Relaxed structures from a DFT study of the reaction Zn(C2H5)2(g) → ZnC2H5* + C2H5* (dissociative adsorption) at two atoms of one trimer (bare As and bare As) on clean InAs(111)B-2×2

They can include metastable forms and reference structures, such as a clean host or a free molecule. Learned potentials proposed many of the starting structures, and made any amorphous part.

A slab (As48C4H28In36Zn), relaxed in r2SCAN+rVV10 with the first 45 atoms held:
117
Lattice="14.8993 0 0 7.4496 12.9031 0 0 0 30" pbc="T T F"
H 3.526 0.086 6
H 5.761 1.204 6
H 13.061 3.011 6
H 10.976 4.388 6
H 13.211 5.505 6
H 5.611 7.312 6
H 18.425 8.689 6
H 5.761 9.806 6
H 13.061 11.613 6
As 4.966 0 6.51
As 12.416 4.301 6.51
As 4.966 8.602 6.51
H 12.416 0 7.4
H 1.242 2.151 7.4
H 8.691 2.151 7.4
H 4.966 4.301 7.4
H 8.691 6.452 7.4
H 16.141 6.452 7.4
H 12.416 8.602 7.4
H 8.691 10.753 7.4
H 16.141 10.753 7.4
In 4.966 0 9.15
In 12.416 0 9.15
In 1.242 2.151 9.15
In 8.691 2.151 9.15
In 4.966 4.301 9.15
In 12.416 4.301 9.15
In 8.691 6.452 9.15
In 16.141 6.452 9.15
In 4.966 8.602 9.15
In 12.416 8.602 9.15
In 8.691 10.753 9.15
In 16.141 10.753 9.15
As 0 0 10.028
As 7.45 0 10.028
As 3.725 2.151 10.028
As 11.175 2.151 10.028
As 7.45 4.301 10.028
As 14.899 4.301 10.028
As 3.725 6.452 10.028
As 11.175 6.452 10.028
As 7.45 8.602 10.028
As 14.899 8.602 10.028
As 11.175 10.753 10.028
As 18.624 10.753 10.028
In 14.81 0.004 12.631
In 7.362 4.303 12.628
In 14.81 8.6 12.626
In 7.432 -0.001 12.705
In 11.242 2.1 12.663
In 3.793 2.199 12.656
In 14.88 4.299 12.705
In 3.789 6.404 12.656
In 11.239 6.501 12.658
In 7.43 8.603 12.704
In 11.241 10.706 12.656
In 18.688 10.805 12.661
As 2.477 0.001 13.183
As 9.928 4.299 13.184
As 17.376 8.604 13.182
As 9.936 0.001 13.615
As 2.491 4.299 13.595
As 9.94 8.607 13.598
As 13.674 2.149 13.679
As 6.226 2.155 13.662
As 6.219 6.449 13.661
As 13.671 6.453 13.663
As 13.674 10.745 13.658
As 6.224 10.756 13.667
In 2.485 0.006 15.718
In 9.935 4.301 15.72
In 17.378 8.606 15.717
In 6.106 2.337 16.339
In 2.701 4.295 16.286
In 6.091 6.27 16.337
In 13.549 6.633 16.34
In 10.149 8.615 16.29
In 13.556 10.559 16.334
In 21.019 10.906 16.348
In 17.567 12.899 16.316
In 13.571 1.986 16.364
As 8.746 6.362 16.842
As 1.326 2.043 16.905
As 8.756 2.273 16.908
As 12.279 4.308 16.917
As 16.206 6.545 16.854
As 19.721 8.597 16.912
As 16.197 10.629 16.907
As 8.77 10.874 16.905
As 12.305 12.895 16.86
As 4.951 4.3 17.613
As 12.401 8.6 17.614
As 19.852 12.896 17.575
As 9.18 5.614 19.125
As 16.649 7.295 19.135
As 11.435 12.891 19.14
As 1.851 1.267 19.172
As 9.172 3.12 19.173
As 11.338 4.372 19.179
As 18.788 8.575 19.178
As 16.609 9.787 19.173
As 9.259 11.674 19.172
H 13.757 2.539 19.527
H 9.514 0.105 19.568
Zn 11.776 1.088 20.217
H 14.215 1.098 20.4
C 13.515 1.945 20.419
C 10.152 0.038 20.459
H 17.97 11.906 20.473
C 9.334 0.311 21.722
H 8.926 1.324 21.727
C 13.738 2.773 21.685
H 13.076 3.642 21.72
H 14.765 3.148 21.757
H 15.938 12.525 21.821
H 9.942 0.206 22.623
H 13.545 2.188 22.586

A slab (As48C4H28In36Zn), relaxed in r2SCAN+rVV10 with the first 45 atoms held:
117
Lattice="14.8993 0 0 7.4496 12.9031 0 0 0 30" pbc="T T F"
H 3.526 0.086 6
H 5.761 1.204 6
H 13.061 3.011 6
H 10.976 4.388 6
H 13.211 5.505 6
H 5.611 7.312 6
H 18.425 8.689 6
H 5.761 9.806 6
H 13.061 11.613 6
As 4.966 0 6.51
As 12.416 4.301 6.51
As 4.966 8.602 6.51
H 12.416 0 7.4
H 1.242 2.151 7.4
H 8.691 2.151 7.4
H 4.966 4.301 7.4
H 8.691 6.452 7.4
H 16.141 6.452 7.4
H 12.416 8.602 7.4
H 8.691 10.753 7.4
H 16.141 10.753 7.4
In 4.966 0 9.15
In 12.416 0 9.15
In 1.242 2.151 9.15
In 8.691 2.151 9.15
In 4.966 4.301 9.15
In 12.416 4.301 9.15
In 8.691 6.452 9.15
In 16.141 6.452 9.15
In 4.966 8.602 9.15
In 12.416 8.602 9.15
In 8.691 10.753 9.15
In 16.141 10.753 9.15
As 0 0 10.028
As 7.45 0 10.028
As 3.725 2.151 10.028
As 11.175 2.151 10.028
As 7.45 4.301 10.028
As 14.899 4.301 10.028
As 3.725 6.452 10.028
As 11.175 6.452 10.028
As 7.45 8.602 10.028
As 14.899 8.602 10.028
As 11.175 10.753 10.028
As 18.624 10.753 10.028
In 14.81 0.003 12.627
In 7.363 4.302 12.628
In 14.809 8.595 12.63
In 11.241 2.102 12.657
In 3.786 2.206 12.658
In 14.883 4.307 12.707
In 3.787 6.402 12.658
In 11.247 6.499 12.659
In 7.433 8.599 12.703
In 11.244 10.703 12.657
In 18.685 10.8 12.659
In 14.881 12.901 12.706
As 2.478 0 13.172
As 9.929 4.302 13.184
As 17.374 8.6 13.191
As 9.94 0.003 13.606
As 2.488 4.305 13.616
As 9.943 8.601 13.599
As 6.219 2.154 13.657
As 13.674 2.152 13.663
As 6.22 6.447 13.661
As 13.673 6.452 13.686
As 13.675 10.744 13.666
As 6.223 10.756 13.652
In 9.935 4.3 15.72
In 17.376 8.596 15.727
In 9.938 12.897 15.706
In 10.151 0.007 16.301
In 13.563 1.968 16.338
In 6.088 2.332 16.33
In 2.692 4.307 16.317
In 6.094 6.269 16.337
In 10.152 8.605 16.291
In 13.559 10.563 16.344
In 21.01 10.932 16.324
In 13.552 6.626 16.374
As 1.319 2.031 16.879
As 8.739 2.26 16.869
As 12.273 4.288 16.924
As 8.749 6.351 16.862
As 16.208 6.568 16.925
As 19.739 8.609 16.886
As 16.215 10.653 16.881
As 8.762 10.857 16.871
As 12.29 12.893 16.881
As 4.957 4.299 17.619
As 12.399 8.605 17.625
As 19.87 12.9 17.601
H 14.913 3.755 19.021
As 1.779 1.228 19.15
As 9.126 3.074 19.142
As 9.148 5.564 19.139
As 9.221 11.636 19.144
As 11.381 12.878 19.15
As 11.298 4.286 19.177
As 16.685 7.398 19.187
As 18.844 8.646 19.162
As 16.692 9.895 19.158
H 14.044 5.068 19.8
C 14.771 4.269 19.977
H 10.806 0.761 20.093
H 15.722 4.754 20.224
H 20.028 11.942 20.612
Zn 12.773 2.158 20.852
C 11.38 0.817 21.025
C 14.31 3.325 21.088
H 15.138 2.664 21.373
C 19.366 12.332 21.391
H 18.56 11.601 21.521
H 10.674 1.163 21.79
H 14.085 3.912 21.988
H 19.939 12.346 22.322

A slab (As48C4H28In36Zn), relaxed in r2SCAN+rVV10 with the first 45 atoms held:
117
Lattice="14.8993 0 0 7.4496 12.9031 0 0 0 30" pbc="T T F"
H 3.526 0.086 6
H 5.761 1.204 6
H 13.061 3.011 6
H 10.976 4.388 6
H 13.211 5.505 6
H 5.611 7.312 6
H 18.425 8.689 6
H 5.761 9.806 6
H 13.061 11.613 6
As 4.966 0 6.51
As 12.416 4.301 6.51
As 4.966 8.602 6.51
H 12.416 0 7.4
H 1.242 2.151 7.4
H 8.691 2.151 7.4
H 4.966 4.301 7.4
H 8.691 6.452 7.4
H 16.141 6.452 7.4
H 12.416 8.602 7.4
H 8.691 10.753 7.4
H 16.141 10.753 7.4
In 4.966 0 9.15
In 12.416 0 9.15
In 1.242 2.151 9.15
In 8.691 2.151 9.15
In 4.966 4.301 9.15
In 12.416 4.301 9.15
In 8.691 6.452 9.15
In 16.141 6.452 9.15
In 4.966 8.602 9.15
In 12.416 8.602 9.15
In 8.691 10.753 9.15
In 16.141 10.753 9.15
As 0 0 10.028
As 7.45 0 10.028
As 3.725 2.151 10.028
As 11.175 2.151 10.028
As 7.45 4.301 10.028
As 14.899 4.301 10.028
As 3.725 6.452 10.028
As 11.175 6.452 10.028
As 7.45 8.602 10.028
As 14.899 8.602 10.028
As 11.175 10.753 10.028
As 18.624 10.753 10.028
In 14.81 0.003 12.628
In 7.362 4.302 12.627
In 14.811 8.602 12.627
In 7.429 0 12.705
In 11.244 2.102 12.659
In 3.791 2.202 12.658
In 14.88 4.299 12.707
In 3.79 6.403 12.657
In 11.242 6.503 12.659
In 7.431 8.602 12.705
In 11.241 10.706 12.658
In 18.691 10.803 12.658
As 2.477 0.002 13.182
As 9.929 4.301 13.178
As 17.377 8.603 13.181
As 9.938 0.002 13.602
As 2.489 4.303 13.606
As 9.94 8.605 13.602
As 13.673 2.146 13.677
As 6.224 2.156 13.665
As 6.221 6.447 13.663
As 13.674 6.455 13.667
As 13.673 10.746 13.665
As 6.225 10.756 13.664
In 2.483 0.005 15.717
In 9.936 4.299 15.713
In 17.382 8.604 15.715
In 6.104 2.336 16.342
In 2.696 4.306 16.3
In 6.098 6.268 16.339
In 13.554 6.638 16.345
In 10.146 8.614 16.295
In 13.555 10.564 16.343
In 21.001 10.932 16.34
In 17.596 12.901 16.295
In 13.556 1.954 16.359
As 1.314 2.044 16.896
As 8.76 2.264 16.891
As 12.29 4.299 16.894
As 8.755 6.349 16.862
As 16.209 6.566 16.891
As 19.734 8.6 16.894
As 16.208 10.642 16.887
As 8.758 10.871 16.892
As 12.293 12.9 16.88
As 4.953 4.301 17.617
As 12.398 8.601 17.619
As 19.844 12.889 17.618
As 9.193 5.586 19.141
As 1.8 1.256 19.164
As 9.195 3.087 19.157
As 11.354 4.35 19.155
As 16.667 7.359 19.163
As 18.823 8.606 19.165
As 16.668 9.854 19.16
As 9.229 11.665 19.163
As 11.396 12.898 19.154
H 13.438 2.183 19.913
H 13.957 0.647 20.591
H 11.452 0.797 20.669
C 13.456 1.591 20.835
C 12.049 1.365 21.392
H 14.099 2.125 21.54
H 11.268 6.147 21.645
Zn 11.079 2.978 21.856
H 9.206 4.689 22.038
H 12.106 0.736 22.288
C 10.142 4.52 22.583
C 10.962 5.812 22.64
H 10.401 6.634 23.094
H 11.876 5.685 23.225
H 9.836 4.231 23.596
